PBEsol gives hcp Zn [No. 194] (5 GPa) a length of lattice vector a of 2.576 Å, a cell length c of 4.683 Å, a density of 8.066 g/cc, an average nearest-neighbour interatomic distance of 2.576 Å, a minimum distance from Zn to its nearest neighbors of 2.576 Å and a longest center-to-vertex distance in the Zn coordination polyhedron of 2.774 Å. In experiments on Zn (P63/mmc) at ambient pressure, a = 2.665, c = 4.947 Å (293 K). In experiments on Zn (hcp, P63/mmc) at ambient pressure, the density is 7.12 g/cm³ (293 K).